DFT results

TiSi7C8 [Cm], neutral C-on-Si antisite (site 5 of 7), 64-atom cell, from the pure elements / PBEsol (remark: doubtful: the cell isn't fully relaxed) / ΔE<sub>f</sub> 3.69 eV
MoCo2, (001) film, about 8 Å thick ({0001} on the underlying hexagonal axes), with Al for the outermost Co / HISS / magnetic moment 0.61 μB per atom
Sn<sub>2</sub>Ge<sub>2</sub>S<sub>3</sub>Se<sub>5</sub> [Pm], 2D sheet, 2-layer / HSE06+D3 / mean distance to the closest neighbouring atom 2.499 Å / out-of-plane distance between the outermost atoms 9.349 Å / average layer spacing d<sub>avg</sub> 6.282 Å
zirconium diselenide [R-3m], 2D sheet, 3-layer / HSE06+D3 (remark: doubtful) / electron effective mass 0.37 m_e